First-principles data

| Crystal | Symmetry | Method | net magnetic moment μ [μ_B/atom] |
|---|---|---|---|
| Pt4NiCo3 | I4/mmm | r²SCAN | 1.09 |